Simulation summary

When an F atom (bonded to Hf of the surface) of reacted MoF6 (split into F4Mo (on Hf and O) and 2 × F (on Hf)) on bare monoclinic HfO2(001) (coverage 0.95 per nm²) is calculated with r2SCAN ΔSCF on r2SCAN+rVV10 geometries (remark: not checked against measurements; the surface is metastable, as it has a lower form; other products may be lower), the F 1s binding energy minus that of F bonded to Mo in gaseous MoF6 is -3.42 eV, the F 1s binding-energy shift excluding final-state relaxation, relative to F bound to Mo in gaseous MoF6 is -2.58 eV and the final-state contribution to the F 1s core-level shift relative to F bonded to Mo in gas-phase MoF6 is -0.84 eV.